DFT results

## Zn3MnSe4 [P-43m]
r2SCAN meta-GGA results
mean Bader charge (Zn): 0.77 e
mean Bader charge (Mn): 1.01 e
mean Bader charge (Se): -0.83 e

## Mn2VO4 [Cm]
r²SCAN+U results
mean Bader charge (Mn): 1.64 e
mean Bader charge (V): 1.96 e
mean Bader charge (O): -1.31 e

## Ca2LaIr2 [Immm]
r2SCAN meta-GGA results
mean Bader charge (Ca): 1.33 e
mean Bader charge (La): 1.09 e
mean Bader charge (Ir): -1.87 e

## MnP3 [Pnma]
r2SCAN meta-GGA results
mean Bader charge (Mn): 0.72 e
mean Bader charge (P): -0.24 e

## HfMn3Rh4 [Im-3m]
r2SCAN meta-GGA results
mean Bader charge (Hf): 1.70 e
mean Bader charge (Mn): 0.78 e
mean Bader charge (Rh): -1.01 e

## C15 LaRu2
r2SCAN meta-GGA results
mean Bader charge (La): 1.30 e
mean Bader charge (Ru): -0.65 e

## Sc2CoGaSe [P4/nmm]
r2SCAN meta-GGA results
mean Bader charge (Sc): 1.55 e
mean Bader charge (Co): -0.64 e
mean Bader charge (Ga): -0.92 e
mean Bader charge (Se): -1.54 e

## Sc3NTe3 [P2_1/c]
r2SCAN meta-GGA results
mean Bader charge (Sc): 1.77 e
mean Bader charge (N): -1.76 e
mean Bader charge (Te): -1.19 e

## BaGa4O7 [C2/c]
r2SCAN meta-GGA results
mean Bader charge (Ba): 1.65 e
mean Bader charge (Ga): 1.94 e
mean Bader charge (O): -1.35 e

## PbThF6 [P2/c]
r²SCAN+rVV10 results
mean Bader charge (Pb): 1.65 e
mean Bader charge (Th): 3.04 e
mean Bader charge (F): -0.78 e

## Zr2TiPd4As4 [Pm]
r2SCAN meta-GGA results
mean Bader charge (Zr): 1.66 e
mean Bader charge (Ti): 1.51 e
mean Bader charge (Pd): -0.44 e
mean Bader charge (As): -0.77 e

## Ba3InGa3 [C2/m]
r2SCAN meta-GGA results
mean Bader charge (Ba): 1.11 e
mean Bader charge (In): -0.51 e
mean Bader charge (Ga): -0.94 e

## BaCa2Ag6 [P6/mmm]
r2SCAN meta-GGA results
mean Bader charge (Ba): 1.22 e
mean Bader charge (Ca): 1.43 e
mean Bader charge (Ag): -0.68 e

## Th2Ni4ZnSi3 [P-4m2]
r2SCAN meta-GGA results
mean Bader charge (Th): 1.81 e
mean Bader charge (Ni): -0.69 e
mean Bader charge (Zn): 0.02 e
mean Bader charge (Si): -0.30 e

## VFe5Rh6 [P2/m]
r2SCAN meta-GGA results
mean Bader charge (V): 1.19 e
mean Bader charge (Fe): 0.64 e
mean Bader charge (Rh): -0.73 e

## La4Ge2C [Cmce]
r2SCAN meta-GGA results
mean Bader charge (La): 1.47 e
mean Bader charge (Ge): -1.96 e
mean Bader charge (C): -1.96 e